Calculated properties

tetragonal FrCaP (P4/nmm, tetragonal) | r²SCAN+rVV10 | energy above hull (E_hull): 0.0 meV atom⁻¹ | D_calc: 4.64 g/cc | DFT+SOC formation energy: -0.975 eV atom⁻¹